Calculated properties

With PET-OMat-S (machine-learned potential), we obtain for TiTaNb2Ru8 (R3m) a volume of 16 Å³/atom.
Calculations on InGaSeTe (P-3m1) with MACE-MPA-0+D3(BJ) (machine-learned potential) yield a formation energy of -0.4 eV/atom.